Calculated properties

* MgZnS2 (R3m): PBEsol on HSE06 bands + spin-orbit coupling (remark: doubtful) electron mobility averaged over all directions at 300 K 316.5 cm² V⁻¹ s⁻¹, electron mobility in the ab plane at 300 K 328.9 cm² V⁻¹ s⁻¹, electron mobility (∥ c, 300 K) 291.6 cm² V⁻¹ s⁻¹, mean μe in the strained plane at 300 K 328.9 cm² V⁻¹ s⁻¹, cross-plane electron mobility (normal to the strained plane, 300 K) 291.6 cm² V⁻¹ s⁻¹, hole mobility at 300 K averaged over x, y and z 20.92 cm² V⁻¹ s⁻¹
* SiGe (R-3m), -0.75% biaxial strain in the (0001) plane: PBEsol on HSE06 bands + spin-orbit coupling electron mobility averaged over all directions at 300 K 1141 cm² V⁻¹ s⁻¹, mean μe in the strained plane at 300 K 1098 cm² V⁻¹ s⁻¹, cross-plane electron mobility (normal to the strained plane, 300 K) 1228 cm² V⁻¹ s⁻¹
* ZrSSe (P3m1, no. 156), at 1.5 GPa: PBEsol on HSE06 bands + spin-orbit coupling electron mobility averaged over all directions at 300 K 38.22 cm² V⁻¹ s⁻¹, electron mobility in the ab plane at 300 K 46.71 cm² V⁻¹ s⁻¹, electron mobility (∥ c, 300 K) 21.24 cm² V⁻¹ s⁻¹, hole mobility at 300 K averaged over x, y and z 62.69 cm² V⁻¹ s⁻¹, hole mobility in the ab plane at 300 K 46.04 cm² V⁻¹ s⁻¹, out-of-plane (c-axis) hole mobility at 300 K 95.99 cm² V⁻¹ s⁻¹
* YWN3 (Pm, no. 6): PBEsol on HSE06 bands + spin-orbit coupling electron mobility averaged over all directions at 300 K 93.86 cm² V⁻¹ s⁻¹, mean μe in the strained plane at 300 K 126.8 cm² V⁻¹ s⁻¹, cross-plane electron mobility (normal to the strained plane, 300 K) 27.89 cm² V⁻¹ s⁻¹, hole mobility at 300 K averaged over x, y and z 72.34 cm² V⁻¹ s⁻¹, hole mobility at 300 K averaged over directions in the strained plane 92.83 cm² V⁻¹ s⁻¹, hole mobility μh normal to the plane of strain at 300 K 31.35 cm² V⁻¹ s⁻¹